Calculated properties

V2Bi4O11 (space group C2, monoclinic) by r2SCAN shifted to the HSE06 gap → refractive index along the b axis at 589 nm 2.46, index of refraction at 26° to the a-axis for a wavelength of 589 nm 2.55, index of refraction at 589 nm for light polarized 26° from the c-axis 2.58; vs experiment: Bi2VO5.5 (alloy): refractive index 2.4 (film, at 532 nm)
ZrHfCTe (space group P-3m1, trigonal) by r2SCAN → unscreened Drude ħω_p 3.36 eV, lowest of the three principal unscreened plasma energies 2.94 eV, first (lowest) plasmon energy 19.03 eV, −Re(ε)/Im(ε) at a wavelength of 633 nm 0.00, solar absorptance αs (opaque) 50 %, daylight transmittance of a 10 nm film 38 %
Al2FeCa2Si4BO16 (space group P-1, triclinic) by r2SCAN+U → valence-band hole effective mass at an angle of 14° to a 24 mₑ
Li2FeP2O7 (space group P21) by r2SCAN+U → mean atoms-in-molecules (AIM) charge on Li 0.91 e, mean atoms-in-molecules (AIM) charge on Fe 1.56 e, mean atoms-in-molecules (AIM) charge on P 3.88 e, mean atoms-in-molecules (AIM) charge on O -1.59 e
Ti8C4O3N (space group R-3m) by r2SCAN → ρλ along the worst axis 17.7 ×10⁻¹⁶ Ω m²
iron palladium (space group P4/nmm, tetragonal) by r2SCAN → dNN(Fe–Fe) 2.53 Å, NN Fe–Pd separation 2.57 Å
Gd2PbO2 (space group I4/mmm, tetragonal) by HSE06 → theoretical bandgap energy 0.00 eV
Rh3TmB (space group Pm-3m, cubic) by r2SCAN → bulk modulus B 202 GPa
FeZrSb (space group P63mc, hexagonal) by r2SCAN → rigidity modulus 61.2 GPa, Young's modulus (Y) 155 GPa, Poisson ratio 0.26, density ρ 7.87 g/cm3, B 107 GPa, A^U 0.20
magnesium metasilicate (space group Pbca, orthorhombic) by r2SCAN → bulk modulus B 109 GPa; vs experiment: bulk modulus 107.5 GPa (enstatite, 298 K, adiabatic, Voigt-Reuss-Hill average)
LiAsSe2 (space group Cc, monoclinic) by r2SCAN → density of states effective mass for electrons 1.2 mₑ, conduction-band effective DOS at 300 K 3.3e+19 cm⁻³, energy offset of the second conduction band from the first 1.46 eV, effective mass (holes) 0.80 mₑ, hole DOS effective mass 1.9 mₑ, effective density of states for holes at T = 300 K 6.6e+19 cm⁻³
AuPd2Ca6N (space group P21/c, monoclinic) by r2SCAN → Pd 4d electron count per atom (filled states) 9.7, occupied Pd 4d band center relative to the Fermi level -2.72 eV, Au 5d electron count per atom (filled states) 9.9, occupied Au 5d band center relative to the Fermi level -4.77 eV, N 2p electron count per atom (filled states) 4.9, occupied N 2p band center relative to the Fermi level -2.39 eV